Compound	Symmetry	Theory	Result	measured
orthorhombic PMW	-	r2SCAN	density 9.14 g/cm³; energy above competing phases -4 meV/atom; cohesive energy 5.34 eV/atom	Pb2MgWO6 (C2221): density = 9190 kg/m³
Mg₁₇Cd₂₂Sb₅N₆	No. 123	r2SCAN	formation energy -0.4 eV per atom	-
chalcopyrite copper indium ditelluride	-	r2SCAN+rVV10	formation energy -0.3 eV per atom	formation enthalpy = -107.1 kJ/mol
GaSbTe	No. 166	r2SCAN+D4	density 5.43 g/cm³	-
CsLaSiO₄	No. 19	r2SCAN	bulk modulus 30 GPa	-
ordered Ge₀.₅Si₀.₅	No. 164	r2SCAN	bulk modulus 84 GPa	-
NaSbSe2	Fd-3m	r2SCAN	net magnetic moment 0.0 μB per atom	-
TaW₆	No. 166	r2SCAN+D4	bulk modulus 308 GPa	-
Cu₆Cd₃Sb₄S₁₂	No. 146	HSE06	net magnetic moment 0.0 μB per atom	-
Bi₂HfO₄F₂	No. 139	HSE06	calculated band gap 4.1 eV	-
Pa₃C	No. 71	rev-vdW-DF2	volume 21 Å³ per atom	-
LiMgSb	P4/nmm	HSE06	calculated band gap 1.2 eV	-
Sc₂W₄Si₃C₃	No. 12	r2SCAN	density 9.80 g/cm³; energy above competing phases 130 meV/atom; cohesive energy 6.73 eV/atom; states at Fermi level 0.34 per eV per atom	-
PdGe2O6	P-31m	r2SCAN	shear modulus 133 GPa; Young's modulus 334 GPa	-
Sc₃Ti₄Ge₂N₁₀	No. 164	r2SCAN	phonon-limited resistivity at 300 K along the best direction in r2SCAN, with any correction for spin-orbit coupling 71.61 μΩ cm	-
AgGeSbSe₃	No. 14	MPB, on r2SCAN with the gap of HSE06	least pitch of two waveguides at 1550 nm 1167 nm	-